Simulation summary

| Formula | Symmetry | Method | CIE 1976 lightness | a* coordinate in CIELAB color space | Colour coordinate b* | Chroma C* |
|---|---|---|---|---|---|---|
| ZrPdGa$_{2}$ | Pnma | r²SCAN | 80 | 0.00 | 4 | 4 |
| AgZr$_{4}$S$_{8}$ | F-43m | r²SCAN | 64 | -8 | -5 | 9 |
| Au$_{2}$InBi$_{2}$ | P6$_{3}$/mmc | r2SCAN+rVV10 | 86 | 1 | 2 | 3 |
| Ca$_{2}$Au$_{2}$Ga | C2/m | r²SCAN | 82 | 0.00 | 7 | 7 |